methylated amorphous SiO₂ as a model for SiOCH, with 2.8 Si–CH₃ nm⁻² and 1.4 OH nm⁻², inhibitor layer of trimethoxy(phenyl)silane (bound by SiPh(OMe)3 + H* → SiC8H11O2* + CH4O), 1.45 nm² periodic slab model / HSE06-D3(BJ)//r2SCAN+rVV10 (remark: r2SCAN+rVV10 missed its lab check on layers' densities and losses; another form might fill its gaps; one patch of a glass that a learned potential made; the slab may have a lower form; this layer may not form) / saturation coverage θ_sat (filled until no sites remain or further molecules gain over 0.5 eV less than the first) 0.7 molecules per nm²
amorphous Al₂O₃ with 7.2 OH/nm², inhibitor layer of hexafluoroacetylacetone (enol) (bound by Hhfac + OH* → C5HO2F6* + H2O), 1.11 nm² periodic slab model / ωB97M-V//r2SCAN+rVV10 (remark: r2SCAN+rVV10 missed its lab check on layers' densities and losses; one patch of a glass that a learned potential made; the slab has a lower form) / saturation coverage θ_sat (filled until no sites remain or further molecules gain over 1.0 eV less than the first) 1.8 molecules per nm²
pristine W(110), inhibitor layer of (dimethylamino)trimethylsilane (bound by SiMe3(NMe2) → SiC5H14N* + ½ H2), 1.48 nm² periodic slab model / rev-vdW-DF2//r2SCAN+rVV10 (remark: r2SCAN+rVV10 missed its lab check on layers' densities and losses) / saturation coverage θ_sat (filled until no sites remain or further molecules gain over 1.2 eV less than the first) 2.0 molecules per nm²
amorphous Si3N4 with 4.3 NH2 and 4.3 NH per nm², inhibitor layer of hexafluoroacetylacetone (enol) (bound by Hhfac + NH2* → C5HO2F6* + NH3), 1.16 nm² cell / optB88-vdW//r2SCAN+rVV10 (remark: r2SCAN+rVV10 missed its lab check on layers' densities and losses; one patch of a glass that a learned potential made; the slab has a lower form) / saturation coverage θ_sat (filled until no sites remain or further molecules gain over 0.5 eV less than the first) 1.7 molecules per nm²
pristine Ru(0001), inhibitor layer of 1,2-ethanedithiol (bound by ethanedithiol → C2H5S2* + ½ H2), 1.57 nm² periodic slab model / optB88-vdW//r2SCAN+rVV10 (remark: r2SCAN+rVV10 missed its lab check on layers' densities and losses) / saturation coverage θ_sat (filled until no sites remain or further molecules gain over 2.0 eV less than the first) 3.8 molecules per nm²
pristine Cu(111), inhibitor layer of trimethoxy(phenyl)silane (bound by SiPh(OMe)3 → SiC9H13O3* + ½ H2), 1.48 nm² periodic slab model / optB88-vdW//r2SCAN+rVV10 (remark: r2SCAN+rVV10 missed its lab check on layers' densities and losses; the full layer is unfavourable at 200 °C and 100 Pa; this layer may not form) / saturation coverage θ_sat (filled until no sites remain or further molecules gain over 0.5 eV less than the first) 2.7 molecules per nm²
amorphous HfO₂ with 6.7 OH/nm², inhibitor layer of butylphosphonic acid (bound by BuPO3H2 + OH* → PC4H10O3* + H2O), 1.19 nm² periodic slab model / rev-vdW-DF2//r2SCAN+rVV10 (remark: r2SCAN+rVV10 missed its lab check on layers' densities and losses; one patch of a glass that a learned potential made; sensitive to the site; some protons have moved) / saturation coverage θ_sat (filled until no sites remain or further molecules gain over 1.2 eV less than the first) 4.2 molecules per nm²
bare Mo(110), inhibitor layer of benzaldehyde (bound by benzaldehyde → C7H5O* + ½ H2), 1.54 nm² cell / rev-vdW-DF2//r2SCAN+rVV10 (remark: r2SCAN+rVV10 missed its lab check on layers' densities and losses) / saturation coverage θ_sat (filled until no sites remain or further molecules gain over 2.0 eV less than the first) 2.0 molecules per nm²
bare TiN(100), inhibitor layer of 1,3-dimethylimidazol-2-ylidene (bound by IMe → C5H7N2* + ½ H2), 1.78 nm² cell / optB88-vdW//r2SCAN+rVV10 (remark: r2SCAN+rVV10 missed its lab check on layers' densities and losses) / saturation coverage θ_sat (filled until no sites remain or further molecules gain over 0.5 eV less than the first) 3.4 molecules per nm²